{"formula": "wurtzite zinc(II) oxide", "sg": "P6_3mc, No. 186", "case": "zinc–oxygen divacancy (V_Zn–V_O), charge +2, spin 1, about Cs symmetry, nucleus: Zn with 4 O at 1.93 to 2.00 Å, 2.0 Å from the atom with the most spin, mean of 2 alike", "xc": "r²SCAN on HSE06 geometries", "CQ(⁶⁷Zn) [MHz]": 11.7, "net unpaired spin inside the atomic Voronoi polyhedron [electrons]": 0.012}
{"formula": "indium gallium zinc oxide (InGaZnO4)", "sg": "P2/m, No. 10", "case": "vacancy-Sn pair (V_In–Sn_In), Ga and Zn ordered in rows, charge -1, spin 1/2, on the In site with 6 O at a mean 2.19 Å and the In site with 6 O at a mean 2.19 Å, about C1 symmetry, nucleus: Zn with 5 O at 1.97 to 2.20 Å, 2.02 Å from the atom with the most spin", "xc": "HSE", "CQ(⁶⁷Zn) [MHz]": -7.90, "quadrupolar asymmetry parameter ηQ": 0.49, "net unpaired spin inside the atomic Voronoi polyhedron [electrons]": 0.006, "atomic s spin population ρs (PAW sphere) [electrons]": -0.004, "p-projected spin magnetization within the atom's PAW sphere [electrons]": -0.004, "d-projected spin magnetization within the atom's PAW sphere [electrons]": 0.014}